Calculated properties

At the ωB97M-V/SMD//B3LYP-D4 level, the second saddle point along the reaction coordinate for Sc–N cleavage by HF₂⁻ in water (ScN modeled as a Sc(OH)F(H₂O)-NHSc(OH)₂(H₂O) cluster) (3 further explicit waters, etchant at 1 mol/L, a path on which the metal first binds the new group; at this point: Sc-F forms) shows a Sc-N Wiberg bond order (bond to the leaving group) of 0.40, an intrinsic atomic orbital charge on the central Sc of 1.42 e, an intrinsic atomic orbital charge on the leaving N of -1.02 e and a Sc-F Wiberg bond order (forming bond) of 0.13. According to ωB97M-V/SMD//B3LYP-D4, the first transition state of Sc-N bond breaking in the aqueous etching of ScN by HCl (modeled with the ScCl₂(H₂O)-NHSc(OH)₂(H₂O) cluster) (3 further explicit waters, etchant at 1 mol/L, its parts already together, a path on which the metal first binds the new group; at this point: Sc-Cl forms) has a Sc-N Wiberg bond order (bond to the leaving group) of 0.47, an intrinsic atomic orbital charge on the central Sc of 1.16 e, an intrinsic atomic orbital charge on the leaving N of -1.00 e and a Sc-Cl Wiberg bond order (forming bond) of 0.09. According to ωB97M-V/SMD//B3LYP-D4, the second saddle point along the reaction coordinate for Sc–N cleavage by HF₂⁻ in water (ScN modeled as a ScF₂(H₂O)-NHSc(OH)₂(H₂O) cluster) (3 further explicit waters, etchant at 1 mol/L, a path on which the metal first binds the new group; at this point: Sc-F forms) has a Sc-N Wiberg bond order (bond to the leaving group) of 0.49, an intrinsic atomic orbital charge on the central Sc of 1.45 e, an intrinsic atomic orbital charge on the leaving N of -1.00 e and a Sc-F Wiberg bond order (forming bond) of 0.09.